DFT results

Si-Si bond scission (Si cluster model: SiH2(SiH3)-SiH3, etchant: aqueous HO2⁻, O-O bond unbroken), 3 additional explicit water molecules, 1 M etchant, associative mechanism by DLPNO-CCSD(T)/CBS//B3LYP-D4 plus ωB97M-V/SMD solvation (remark: this method missed its lab check; in ωB97M-V/SMD it lies below a neighboring minimum, so is no barrier from that side) => G_rel of the 3rd TS (H transfer, T = 25 °C, zero at separated reactants) 60.5 kJ mol⁻¹